DFT results

Crystal, Space group, System, Theory, Remark, Result
HgZn₂S₂Te, #156, -, DFT-r2SCAN, -, calculated occupied-unoccupied gap 0.000 eV
Ge₄SSeTe₂, #160, "neutral Se vacancy (V_Se), 32-site supercell", DFT-PBEsol, -, calculated occupied-unoccupied gap 0.000 eV
Hf₃Sn₂S₃Se₇, #156, "Cl-on-S substitution (Cl_S) (site 2 of 3), 1 out of 9", BEEF-vdW, -, calculated occupied-unoccupied gap 0.000 eV
Cu2ZnGeTe4, I-4, "Ca substituting for Zn, 1 in 4", DFT-HSE06, -, calculated occupied-unoccupied gap 0.797 eV
PtSiSb, #61, "neutral Sb-on-Pt antisite (Sb_Pt), 24-site supercell", AM05, -, calculated occupied-unoccupied gap 0.000 eV
kesterite-type Cu₂ZnSnSe₄, -, "Cr-on-Cu substitution (Cr_Cu) (site 1 of 2), 1 out of 8", DFT-PBEsol, "doubtful: the moment doesn't fit the electron count, so bands are partly filled on this k-mesh", calculated occupied-unoccupied gap 0.000 eV
In₂Ga₂As₃Sb, #42, "Sn-on-Sb substitution (Sn_Sb), 1 out of 4", DFT-HSE06, -, calculated occupied-unoccupied gap 0.000 eV
Cd₄Hg₃Te₇, #8, "Cl-on-Te substitution (Cl_Te) (site 1 of 7), 1 out of 21", DFT-r2SCAN, -, calculated occupied-unoccupied gap 0.000 eV
rock-salt SnTe, -, -, DFT-HSE06, -, calculated occupied-unoccupied gap 0.131 eV
CuGaW₂O₈, #15, "Zn-on-Ga substitution (Zn_Ga), 1 out of 4", DD-RSH-CAM, -, calculated occupied-unoccupied gap 2.404 eV; net spin magnetisation per cell 1 μB; maximum spin magnetic moment on a single atom 0.913 μB
ScIn₄N₅, #8, "neutral In vacancy (V_In) (site 4 of 4), 30-site supercell", r2SCAN+rVV10, -, calculated occupied-unoccupied gap 0.138 eV
In2Al5P4As3, R3m, "neutral As vacancy (site 1 of 3), 42-atom cell", DFT-HSE06, -, calculated occupied-unoccupied gap 0.000 eV; maximum spin magnetic moment on a single atom 0.115 μB
Cs₂AgTlF₆, #225, -, DFT-HSE06, -, calculated occupied-unoccupied gap 2.256 eV
Cu2ZnSiSe4, Pmn21, "Fe substituting for Cu, 1 in 8", r2SCAN0, -, calculated occupied-unoccupied gap 1.919 eV; net spin magnetisation per cell 3 μB; maximum spin magnetic moment on a single atom 2.837 μB
SnGe5, P3m1, -, SCAN+rVV10, -, calculated occupied-unoccupied gap 0.000 eV
In₈N₃As₅, #25, -, DFT-r2SCAN, -, calculated occupied-unoccupied gap 0.000 eV